Calculated properties

Compound & Case & Method & Remark & Stable charge with the Fermi level at the VBM of GaN [e] & Stable charge with the Fermi level at the CBM of GaN [e] \\
\hline
Ga dangling bond (backed by three N) with added OH near the interface of SiO2 on the polar faces of GaN & d = 0.7 Å into GaN, interface 1: Ga-polar GaN(0001)/SiO2 & r2SCAN & one site in one model; shallow levels aren't counted; a lower structure may be missing; the passivant also bonds to other atoms; the defect moves or rebonds away from this site & 2 & 0.00 \\
interstitial H near the Si3N4/GaN interfaces on both polar faces & 0.2 Å into the amorphous Si3N4 from interface 2, the N face, (000-1), of GaN against Si3N4, bonded to 1 N at charge +1, bonded to 1 N at charge -1 & r2SCAN & one site in one model; shallow levels aren't counted; the H stays a proton, with its electrons on the stack's own atoms; its depth differs with its charge & 1 & -1 \\